Calculated properties

Calculations on the gas-phase dissociative electron attachment e⁻ + HfEt → Hf + C2H5⁻ with B2GP-PLYP-D3(BJ)//ωB97X-D3(BJ) (remark: not checked against measurements; an atom's spin-orbit lowering may be too small) yield a thermochemical threshold energy at 0 K of 3.07 eV.
Calculations on Sn on Mo's site at the 1/2⟨111⟩ 71° mixed dislocation in Mo (Im-3m) (Burgers vector 1/2⟨111⟩, line along ⟨111⟩, glide plane (110), one defect per 8.1 Å of line) with RPBE on PBEsol geometries (remark: the same calculation in r2SCAN missed its lab check in other metals) yield a binding energy to the dislocation (positive if they attract) of 0.90 eV.
Calculations on the band of the bend of SiH bonded to Ge and two Si (2 modes per cell) at the reacting site before the step Cl* + H* → HCl(g) (at two bonded surface atoms (Ge-Cl and Ge-H)) on Si(110) slab with H atoms on the remaining surface sites (1.3 nm² cell) with PBEsol yield a harmonic wavenumber (intensity-weighted mean) of 587 cm-1.
With r2SCAN+rVV10, we obtain for Pca2₁ Hf0.5Zr0.5O2 with 6.25% Al on cation sites, compensated by vacancies on 1.56% of O sites ((001) film at +2% biaxial strain, one quasi-random Hf15Zr15Al2O63 cell, single domain, axis 1 the long one and 3 along the polarization as counted from fluorite) (remark: not checked against measurements) an elastic constant C44 of 73 GPa, an elastic constant C55 of 30 GPa and an elastic constant C66 of 77 GPa.
With HISS, we obtain for substitutional F on the O site in amorphous In-Ga-O (In:Ga = 1:5) (Fermi level at the conduction band minimum, against ½F2 and ½O2) (remark: a learned potential made the glass; not checked against measurements; some of its traps are shallow in r2SCAN, and may ionise in a larger cell) a standard deviation over sites of the formation energy (charge -1) of 0.47 eV.
Calculations on the reaction of NH2OH with SiF2(OH)(OSiH3) in water to give SiF2(OH)(ONH2) and SiH3(OH) (undissociated molecules at 1 mol/L in pure water, no explicit solvent) with PBE0-D3(BJ)/SMD//B3LYP-D4 (remark: checked against only a few measurements) yield a Gibbs energy of reaction at 25 °C of 22.2 kJ/mol.
Calculations on a C atom (bonded to 2 H and 2 C) of intact adsorbed Si(nPr)Cl3 on pristine ruthenium (0001) substrate (coverage 0.99 per nm²) with PBEsol ΔSCF on r2SCAN+rVV10 geometries (remark: its lab check passed, but had no case like this; at best metastable, as a reacted form is lower) yield a core-level C 1s binding energy (from the Fermi level, calibrated to one measured line) of 284.90 eV.
With rev-vdW-DF2, we obtain for the reaction RuCp2(g) → Ru(s) + 15/2 C(s) + 5/2 CH4(g) (remark: this method missed its lab check, putting depositions too far uphill) an electronic reaction energy of -4.58 eV, a reaction free energy with each gas at 1 bar (200 °C) of -5.44 eV, a reaction free energy with each gas at 1 bar (300 °C) of -5.60 eV and a reaction free energy with each gas at 1 bar (400 °C) of -5.75 eV.
With HSE06 (partly with r2SCAN force constants) + T-matrix and Boltzmann transport, we obtain for Rh on Si's site in 3C-SiC (F-43m) (charge +1, no free-carrier scattering) (remark: the same calculation in r2SCAN missed its lab check on dopants that give free carriers; the defect's scattering is probably a little low; may not be converged in the phonon mesh; rough, as it's largely extrapolated to long waves; from a small supercell, whose images affect the defect strongly) a lattice thermal conductivity at 300 K (1e21 defects/cm³) of 77.4 W/(m K).
With scalar-relativistic Hartree-Fock, we obtain for an isolated pair of neutral I and Pt atoms (lowest electronic state found, head-on collision, by centre-of-mass energy) (remark: not checked against measurements) a distance of closest approach (at 300 eV) of 1.030 Å, a distance of closest approach (at 1000 eV) of 0.771 Å and a distance of closest approach (at 3000 eV) of 0.567 Å.
With r2SCAN, we obtain for N on O's site in InGaZnO4 (P2/m) (with its cations ordered, on the O site with 2 Ga + 2 Zn neighbours at a mean 1.99 Å, net spin 2 μB at charge +1 and 1 μB at charge 0, in a metastable form at charge 0) (remark: one charge is never the lowest (negative U); such energies were too low in their lab check) a vertical emission energy if radiative (electron capture at charge +1) of 1.04 eV and a vertical photoionization energy (hole release from charge +1) of 0.76 eV.
Calculations on a single Mo adatom on 1 ML pseudomorphic Pt/W(110) with r2SCAN+rVV10 (remark: functionals disagree on its spin; the added element's arrangement is assumed) yield a distance to the nearest Pt atom (at the easiest hop's saddle) of 2.58 Å, a height above the clean surface's outermost atom (at the easiest hop's saddle) of 2.19 Å, a Bader charge (at the easiest hop's saddle) of 0.59 e and a magnitude of its Hirshfeld spin moment (at the easiest hop's saddle) of 3.87 μB.